Within r²SCAN, Sr2TaN3 [#15] is found to have a high-frequency edge of the phonon DOS of 965 cm-1, a highest zone-center longitudinal optical phonon frequency of 965 cm-1, an average phonon wavenumber of 302 cm-1, a Debye characteristic temperature from the first moment of the phonon spectrum of 579 K, a max. phononic bandgap width of 166 cm-1 and a zero-point vibrational energy of 56.2 meV atom⁻¹.

EuB4O7 [Pmn21] was studied in r²SCAN, where its constant-volume specific heat (Cv, 298 K) equals 0.499 J/(g K).